Calculated properties

crystal  symmetry  method  result  lab value
BaSrBiAlO6  F-43m  r2SCAN meta-GGA  crystal density 7.12 g/cm3; energy above the convex hull of competing phases 54 meV atom⁻¹; cohesive energy 5.13 eV per atom  -
ordered BeTe<sub>0.8</sub>S<sub>0.2</sub>  I-4, #82  r2SCAN meta-GGA  crystal density 4.70 g/cm3; energy above the convex hull of competing phases 41 meV atom⁻¹; cohesive energy 3.68 eV per atom  -
InPS  Pnma, #62  r²SCAN+rVV10  crystal density 4.29 g/cm3; energy above the convex hull of competing phases 110 meV atom⁻¹; cohesive energy 3.49 eV per atom  -
Ni<sub>5</sub>O<sub>8</sub>  C2/m, #12  r²SCAN+U  crystal density 5.24 g/cm3; energy above the convex hull of competing phases 88 meV atom⁻¹  -
Ta<sub>4</sub>CN<sub>4</sub>  I4/m, #87  r2SCAN meta-GGA  crystal density 12.70 g/cm3; energy above the convex hull of competing phases 125 meV atom⁻¹; cohesive energy 7.59 eV per atom; N(E<sub>F</sub>) 0.12 per eV per atom  -
Pr4Zn3Si5  P-6m2  r2SCAN meta-GGA  crystal density 5.84 g/cm3; N(E<sub>F</sub>) 0.343 per eV per atom  -
orthorhombic tantalum osmium iridium silicide (Ta2OsIrSi2)  Pmc21  r2SCAN meta-GGA  crystal density 15.04 g/cm3; energy above the convex hull of competing phases 6 meV atom⁻¹; cohesive energy 7.49 eV per atom; N(E<sub>F</sub>) 0.56 per eV per atom  -
TaMo  Cmmm, #65  r2SCAN meta-GGA  crystal density 13.81 g/cm3; energy above the convex hull of competing phases -13 meV atom⁻¹; cohesive energy 7.00 eV per atom; N(E<sub>F</sub>) 0.54 per eV per atom  -
zinc-blende ZnS  -  r²SCAN+rVV10  crystal density 4.18 g/cm3; energy above the convex hull of competing phases -571 meV atom⁻¹; cohesive energy 3.35 eV per atom  density 4080 kg/m³ (polycrystal, standard CVD), cohesive energy 3.11 eV per atom (zincblende)
Sc<sub>7</sub>Zn<sub>3</sub>B<sub>10</sub>  Amm2, #38  r2SCAN meta-GGA  crystal density 4.31 g/cm3; energy above the convex hull of competing phases 50 meV atom⁻¹; cohesive energy 5.45 eV per atom; N(E<sub>F</sub>) 0.32 per eV per atom  -
Be<sub>2</sub>GeO<sub>4</sub>  I-42d, #122  r2SCAN meta-GGA  crystal density 4.24 g/cm3; energy above the convex hull of competing phases 64 meV atom⁻¹; cohesive energy 5.69 eV per atom  Be2GeO4 (R-3): density 3.868 g/cm³
La2FeRhO6  P21/c  r2SCAN meta-GGA  crystal density 7.20 g/cm3; energy above the convex hull of competing phases -5 meV atom⁻¹; cohesive energy 6.09 eV per atom  -
NaAlSn2Sb4  I-4  r2SCAN meta-GGA  crystal density 4.62 g/cm3; cohesive energy 2.74 eV per atom  -
Cs<sub>3</sub>InV<sub>2</sub>O<sub>8</sub>  P-3m1, #164  r2SCAN meta-GGA  crystal density 4.81 g/cm3; energy above the convex hull of competing phases 8 meV atom⁻¹; cohesive energy 5.00 eV per atom  -
Si2Te3  C2  r2SCAN meta-GGA  crystal density 4.23 g/cm3; energy above the convex hull of competing phases 24 meV atom⁻¹; cohesive energy 3.33 eV per atom  Si2Te3 (hexagonal, P-31c): density 4.5 g/cm³
ReSi<sub>2</sub>  I4/mmm, #139  r2SCAN meta-GGA  crystal density 10.28 g/cm3; energy above the convex hull of competing phases 234 meV atom⁻¹; cohesive energy 5.78 eV per atom; N(E<sub>F</sub>) 0.40 per eV per atom  density 10.66 g/cm³ (tetragonal)
NiGa  P6/mmm, #191  DFT (PBEsol)  crystal density 7.75 g/cm3; energy above the convex hull of competing phases 20 meV atom⁻¹; N(E<sub>F</sub>) 0.39 per eV per atom  -
Zn4AlO5  I-4  r2SCAN meta-GGA  crystal density 5.20 g/cm3; energy above the convex hull of competing phases 143 meV atom⁻¹; cohesive energy 4.22 eV per atom; N(E<sub>F</sub>) 0.09 per eV per atom  -
Ga2Al4O9  P-3c1  r2SCAN meta-GGA  crystal density 4.88 g/cm3; energy above the convex hull of competing phases 14 meV atom⁻¹; cohesive energy 5.93 eV per atom  -
Pd2Ga2O7  C2/m  r2SCAN meta-GGA  crystal density 5.37 g/cm3; energy above the convex hull of competing phases 17 meV atom⁻¹; cohesive energy 4.25 eV per atom  -
CoAsTe  Pmn2<sub>1</sub>, #31  r²SCAN+rVV10  crystal density 7.95 g/cm3; energy above the convex hull of competing phases 18 meV atom⁻¹; cohesive energy 3.76 eV per atom; N(E<sub>F</sub>) 0.16 per eV per atom  -
Lu<sub>2</sub>Cu<sub>3</sub>FeO<sub>6</sub>  C2/m, #12  r²SCAN+U  crystal density 7.12 g/cm3; energy above the convex hull of competing phases 48 meV atom⁻¹  -
Sc<sub>4</sub>HfN<sub>5</sub>  I4/m, #87  r2SCAN meta-GGA  crystal density 6.25 g/cm3; energy above the convex hull of competing phases -1 meV atom⁻¹; cohesive energy 6.83 eV per atom; N(E<sub>F</sub>) 0.14 per eV per atom  -
Tl2TiSi3O9  P63/m  r2SCAN meta-GGA  crystal density 5.58 g/cm3; energy above the convex hull of competing phases -13 meV atom⁻¹; cohesive energy 5.90 eV per atom  -
Ga<sub>4</sub>B<sub>39</sub>N<sub>32</sub>  P-3m1, #164  r2SCAN meta-GGA  crystal density 2.47 g/cm3; energy above the convex hull of competing phases 57 meV atom⁻¹; cohesive energy 6.53 eV per atom; N(E<sub>F</sub>) 0.03 per eV per atom  -
Ge2SiTe3  P3m1  r²SCAN+rVV10  crystal density 5.83 g/cm3; energy above the convex hull of competing phases 125 meV atom⁻¹; cohesive energy 3.36 eV per atom  -
Cu<sub>3</sub>InS<sub>4</sub>  I-42m, #121  r²SCAN+rVV10  crystal density 4.76 g/cm3; energy above the convex hull of competing phases 4 meV atom⁻¹; cohesive energy 3.88 eV per atom; N(E<sub>F</sub>) 0.71 per eV per atom  -
Sc<sub>2</sub>BC<sub>2</sub>  I4/mmm, #139  r2SCAN meta-GGA  crystal density 3.50 g/cm3; energy above the convex hull of competing phases -22 meV atom⁻¹; cohesive energy 6.59 eV per atom; N(E<sub>F</sub>) 0.35 per eV per atom  -
WB<sub>2</sub>S<sub>4</sub>  P3, #143  r²SCAN+rVV10  crystal density 4.89 g/cm3; energy above the convex hull of competing phases 22 meV atom⁻¹; cohesive energy 5.41 eV per atom  -
MnN  P6<sub>3</sub>mc, #186  r2SCAN meta-GGA  crystal density 5.20 g/cm3; energy above the convex hull of competing phases 183 meV atom⁻¹; cohesive energy 4.41 eV per atom; N(E<sub>F</sub>) 0.42 per eV per atom  -
HgSiF<sub>6</sub>  R-3, #148  r2SCAN meta-GGA  crystal density 5.71 g/cm3; energy above the convex hull of competing phases -21 meV atom⁻¹; cohesive energy 4.04 eV per atom  -
MgAg3  P4/mmm  r2SCAN meta-GGA  crystal density 8.27 g/cm3; energy above the convex hull of competing phases -6 meV atom⁻¹; cohesive energy 2.71 eV per atom; N(E<sub>F</sub>) 0.28 per eV per atom  -